## gas-phase reaction [GaMe2(OMe)]2 → 2 GaMe2(OMe)
ωB97M-V//PBE0-D3(BJ) results
remark: not checked against measurements
ΔH<sub>diss</sub>(298 K): 186.2 kJ mol⁻¹
reaction Gibbs free energy at 298 K and 1 bar: 125 kJ mol⁻¹
reaction Gibbs free energy at 500 K and 1 bar: 84 kJ mol⁻¹
reaction Gibbs free energy at 700 K and 1 bar: 44 kJ mol⁻¹

## gas-phase reaction [Sc(OH)3]2 → 2 Sc(OH)3
PBE0-D3(BJ) results
remark: not checked against measurements
ΔH<sub>diss</sub>(298 K): 259.2 kJ mol⁻¹
reaction entropy change at 298 K, 1 bar: 176 J/(mol K)

## gas-phase reaction [InH2(OEt)]2 → 2 InH2(OEt)
CCSD(T)//PBE0-D3(BJ) results
remark: not checked against measurements
ΔH<sub>diss</sub>(298 K): 215.4 kJ mol⁻¹

## gas-phase reaction [BH2(NH2)]2 → 2 BH2(NH2)
PBE0-D3(BJ) results
remark: not checked against measurements
ΔH<sub>diss</sub>(298 K): 81.9 kJ mol⁻¹
reaction entropy change at 298 K, 1 bar: 182 J/(mol K)

## gas-phase reaction [BMe2Br]2 → 2 BMe2Br
ωB97M(2)//PBE0-D3(BJ) results
remark: not checked against measurements; the dimer is a loose pair
ΔH<sub>diss</sub>(298 K): 12.5 kJ mol⁻¹

## gas-phase reaction Mo3F15 → 3 MoF5
rev-vdW-DF2//PBE0-D3(BJ) results
remark: not checked against measurements; a ground state's spin is unsure
dissociation enthalpy ΔH<sub>diss</sub> at 298 K: 201.7 kJ mol⁻¹

## gas-phase reaction [InMe2Br]2 → 2 InMe2Br
ωB97M(2)//PBE0-D3(BJ) results
ΔH<sub>diss</sub>(298 K): 126.2 kJ mol⁻¹

## gas-phase reaction [Ga(OtBu)3]2 → 2 Ga(OtBu)3
PBE0-D3(BJ) results
remark: not checked against measurements
ΔH<sub>diss</sub>(298 K): 196.4 kJ mol⁻¹
reaction entropy change at 298 K, 1 bar: 223 J/(mol K)

## gas-phase reaction Ti2I8 → 2 TiI4
r2SCAN+rVV10//PBE0-D3(BJ) results
remark: not checked against measurements
dissociation enthalpy ΔH<sub>diss</sub> at 298 K: 14.0 kJ mol⁻¹

## gas-phase reaction [B(CF3)3]2 → 2 B(CF3)3
PBE0-D3(BJ) results
remark: not checked against measurements; a species has a lower, rearranged form; the dimer is a loose pair
ΔH<sub>diss</sub>(298 K): 14.7 kJ mol⁻¹
reaction entropy change at 298 K, 1 bar: 173 J/(mol K)

## gas-phase reaction [Mo(NH2)5]2 → 2 Mo(NH2)5
r2SCAN-D4//PBE0-D3(BJ) results
remark: not checked against measurements; a ground state's spin is unsure
ΔH<sub>diss</sub>(298 K): 53.0 kJ mol⁻¹

## gas-phase reaction [Ag(OH)]2 → 2 Ag(OH)
CCSD(T)//PBE0-D3(BJ) results
remark: not checked against measurements
ΔH<sub>diss</sub>(298 K): 174.4 kJ mol⁻¹

## gas-phase reaction [MnBr2]2 → 2 MnBr2
r2SCAN-D4//PBE0-D3(BJ) results
remark: not checked against measurements; a ground state's spin is unsure
ΔH<sub>diss</sub>(298 K): 141.7 kJ mol⁻¹

## gas-phase reaction [CoI2]2 → 2 CoI2
ωB97M(2)//PBE0-D3(BJ) results
remark: not checked against measurements; a ground state's spin is unsure; spin-orbit coupling is treated only roughly
ΔH<sub>diss</sub>(298 K): 137.0 kJ mol⁻¹

## the gas-phase reaction [AlMe2(OMe)]2 → 2 AlMe2(OMe)
r2SCAN-D4//PBE0-D3(BJ) results
remark: not checked against measurements
ΔH<sub>diss</sub>(298 K): 244.8 kJ mol⁻¹

## gas-phase reaction [In(vinyl)Cl2]2 → 2 In(vinyl)Cl2
ωB97M-V//PBE0-D3(BJ) results
remark: not checked against measurements
ΔH<sub>diss</sub>(298 K): 125.2 kJ mol⁻¹
reaction Gibbs free energy at 298 K and 1 bar: 72 kJ mol⁻¹
reaction Gibbs free energy at 500 K and 1 bar: 34 kJ mol⁻¹
reaction Gibbs free energy at 700 K and 1 bar: -5 kJ mol⁻¹

## the gas-phase reaction [GaMe2F]2 → 2 GaMe2F
CCSD(T)//PBE0-D3(BJ) results
ΔH<sub>diss</sub>(298 K): 163.9 kJ mol⁻¹

## gas-phase reaction [AlH2(NEtMe)]2 → 2 AlH2(NEtMe)
PBE0-D3(BJ) results
remark: not checked against measurements
ΔH<sub>diss</sub>(298 K): 234.4 kJ mol⁻¹
reaction entropy change at 298 K, 1 bar: 219 J/(mol K)

## the gas-phase reaction [AlBr3]2 → 2 AlBr3
CCSD(T)//PBE0-D3(BJ) results
ΔH<sub>diss</sub>(298 K): 115.7 kJ mol⁻¹

## gas-phase reaction [ScEt3]2 → 2 ScEt3
ωB97M-V//PBE0-D3(BJ) results
remark: not checked against measurements
ΔH<sub>diss</sub>(298 K): 191.1 kJ mol⁻¹
reaction Gibbs free energy at 298 K and 1 bar: 132 kJ mol⁻¹
reaction Gibbs free energy at 500 K and 1 bar: 90 kJ mol⁻¹
reaction Gibbs free energy at 700 K and 1 bar: 50 kJ mol⁻¹

## gas-phase reaction [GaH2(NH2)]2 → 2 GaH2(NH2)
CCSD(T)//PBE0-D3(BJ) results
remark: not checked against measurements
ΔH<sub>diss</sub>(298 K): 192.7 kJ mol⁻¹

## gas-phase reaction [Ca(OH)2]2 → 2 Ca(OH)2
ωB97M(2)//PBE0-D3(BJ) results
remark: not checked against measurements
ΔH<sub>diss</sub>(298 K): 258.0 kJ mol⁻¹

## gas-phase reaction [V(NEtMe)4]2 → 2 V(NEtMe)4
PBE0-D3(BJ) results
remark: not checked against measurements; a ground state's spin is unsure; the dimer is a loose pair
ΔH<sub>diss</sub>(298 K): 18.9 kJ mol⁻¹
reaction entropy change at 298 K, 1 bar: 224 J/(mol K)

## gas-phase reaction [Al(OEt)3]2 → 2 Al(OEt)3
ωB97M-V//PBE0-D3(BJ) results
remark: not checked against measurements
ΔH<sub>diss</sub>(298 K): 281.3 kJ mol⁻¹
reaction Gibbs free energy at 298 K and 1 bar: 215 kJ mol⁻¹
reaction Gibbs free energy at 500 K and 1 bar: 170 kJ mol⁻¹
reaction Gibbs free energy at 700 K and 1 bar: 125 kJ mol⁻¹